According to r2SCAN, a •N≡Ga3 dangling bond with an added F, near the interface of Al₂O₃ on GaN(0001) (1.3 Å from the Al₂O₃/N-face GaN(000-1) interface (interface 2), on the GaN side) (remark: one site in one model; the site was built around H, so may be tight; a lower structure may be missing; the passivant doesn't stay bonded at the defect; the defect moves or rebonds away from this site; not checked against measurements) has a binding energy (positive if bound) relative to interstitial F 5.1 Å into the GaN, Fermi level at mid-gap of GaN of 2.07 eV.